Computed values

1. (11-20)-oriented LiMgH3 surface (space group R3c), 7.4 Å film: DFT (PBE) electron affinity (EA) 2.38 eV
2. NbWMo2S8 (space group Pmm2): PBE+D3(BJ) unit-cell edge length a 3.189 angstrom, cell parameter along the b axis 11.94 angstrom, unit cell dimension c 5.530 angstrom